Within HSE06, monoclinic Cu2MgSiSSe3 (Cm, #8) (under biaxial strain of -1.6% in the (001) plane) is found to have a calculated electronic band gap of 2.27 eV.

Within PBEsol, monoclinic In8N2AsP3Sb2 (C2, #5) is found to have a calculated electronic band gap of 0.00 eV.